{"formula": "Hf", "sg": "P63/mmc", "case": "Bi migration by the vacancy mechanism, on Hf's site, paired with a vacancy of Hf", "xc": "r2SCAN", "local magnetic moment on Bi in the transition state [μ_B]": 0, "defect relaxation volume in the saddle-point configuration [Å3]": -2.9, "shortest Bi–Hf separation in the transition-state geometry [angstrom]": 2.93}